Simulation summary

Task: estimate the PBEsol result for ZrSi3O8 (No. 115) ((001)-plane biaxial strain: +1.5%).
Answer: conduction-band effective mass 0.70 m_0

Q: What does PBEsol give for Zr2SrBaO6 (No. 25)?
A: The unit cell dimension a is 4.156 Å, the b lattice parameter is 8.305 Å, the c is 4.171 Å, the density is 5.806 g/cm³, the average nearest-neighbor distance is 2.212 Å and the shortest Sr nearest-neighbour distance is 2.732 Å.

Q: What does PBEsol give for anti-CdCl2-type caesium oxide (No. 166) ((0001)-plane biaxial strain: -0.75%)?
A: The conduction-band effective mass is 0.35 m_0.

Task: estimate the PBEsol+D3(BJ) result for CdPTe3 (No. 12) ((001)-plane biaxial strain: +1.2%) (remark: doubtful: the gap is so narrow that the bands may be inverted).
Answer: conduction-band effective mass 0.32 m_0

Task: estimate the HSE06@PBE result for zirconium germanate (No. 88) (uniaxial strain ε = +2.25% along [001]).
Answer: theoretical band-gap energy 5.96 eV

Q: What does PBEsol give for HfTiO4 (I-4m2) (-1% biaxial strain in the (001) plane) (remark: without LO-TO splitting)?
A: The top zone-centre optical mode is 706 cm⁻¹.

Q: What does PBEsol give for a 2D sheet of VSeTe (in-plane strain: -0.5%, biaxial)?
A: The valence band maximum below the vacuum level is 5.26 eV.

Task: estimate the PBEsol result for Al5CuCo (No. 8) (uniaxial strain ε = -1.2% along [010]).
Answer: electronic density of states near the Fermi level (within about 0.2 eV) 0.365 states/eV per atom, strain energy E_s 1.334 meV per atom and axial stress under uniaxial loading (tensile positive) -2.605 GPa

Q: What does PBE give for ZnMgTe2 (No. 156)?
A: The density is 4.478 g/cm³, the average nearest-neighbor distance is 2.728 Å, the unit cell dimension a is 4.470 Å, the c is 22.17 Å and the ⟨d⟩ from the Te site to its 4 NNs is 2.750 Å.

Task: estimate the MACE-MPA-0 (machine-learned potential) result for PtRuMn2P2 (No. 31).
Answer: heat of formation -0.51 eV/atom

Q: What does PBE give for NiFe4Mn3 (No. 12) (remark: doubtful)?
A: The magnetic moment is 1.66 μ_B/atom.

Task: estimate the PBE0 result for 4H-Ge (P63/mmc) (+0.75% biaxial strain in the (0001) plane) (remark: doubtful: the step to a band edge, which was taken from another method's bands, may not hold here).
Answer: theoretical minimum direct band gap 0.460 eV

Task: estimate the MACE-MPA-0 (machine-learned potential) result for Pt4SiGe3 (Pm).
Answer: lowest zone-center optical phonon frequency (negative if imaginary) 27.22 cm⁻¹

Task: estimate the PBEsol result for MgSiSb2 (No. 166).
Answer: heat of formation 0.03 eV/atom

Q: What does rev-vdW-DF2 give for CrGeTe3 (R-3) (on the lattice of CrSiTe3)?
A: The average nearest-neighbor distance is 2.599 Å and the ⟨d⟩ from the Ge site to its 4 NNs is 2.562 Å.

Q: What does PBE give for InAlNa2Si4O12 (No. 5)?
A: The unit cell dimension a is 9.807 Å, the b lattice parameter is 8.943 Å, the c is 5.390 Å, the density is 3.635 g/cm³, the average nearest-neighbor distance is 1.746 Å and the conventional-cell β is 108.0 deg.

Task: estimate the MACE-MPA-0 (machine-learned potential) result for TiZrGe2Si2 (No. 22).
Answer: heat of formation -0.47 eV/atom

Q: What does vdW-DF-C09 give for V2MnCuTe7 (No. 5) (remark: doubtful: it includes the strain energy of another functional's geometry)?
A: The heat of formation is 0.13 eV/atom.

Task: estimate the PET-OMat-S (machine-learned potential) result for HgSnSTe (P4/mmm) (at 1.5 GPa).
Answer: mean atomic volume 26.7 Å³ per atom

Q: What does PBEsol give for Ga5As3Sb2 (No. 8) ((001)-plane biaxial strain: -3.6%)?
A: The mean atomic volume is 23.8 Å³ per atom.

Task: estimate the PBEsol result for WZrGe2 (No. 59) (using the ZrTiGe2 cell parameters).
Answer: electronic density of states near the Fermi level (within about 0.4 eV) 0.666 states/eV per atom

Q: What does MS2 give for WNbCN (No. 25) (remark: doubtful: it includes the strain energy of another functional's geometry)?
A: The heat of formation is -0.62 eV/atom.

Q: What does HSE03 give for SnCs2BrClI4 (No. 107) ((001)-plane biaxial strain: -1.5%)?
A: The theoretical band-gap energy is 0.97 eV.

Q: What does TASK give for cesium hexaiodotellurate (No. 225) (uniaxial strain ε = +2% along [111])?
A: The theoretical minimum direct band gap is 2.176 eV.